Computed values

With DFT-r2SCAN, we obtain for a Ga atom (with a share of the trapped electrons; neighbours O at 1.92, 1.95 and 2.04 Å; nearest metal In at 2.70 Å; 4.02 Å from the defect) at interstitial H (charge -1; as a hydroxyl; nearest metals Ga at 2.3 Å, In at 2.3 Å, In at 2.6 Å, In at 2.9 Å and Ga at 2.9 Å) in amorphous oxide with a metal composition of In:Ga:Zn = 3:2:1 (remark: a learned potential made the glass; it may ionize in a larger cell; metals trap two of the electrons, and in HSE06 such forms are almost never as stable as charge +1) an additional s electron count in the atom's sphere compared with its defect-free value of 0.17.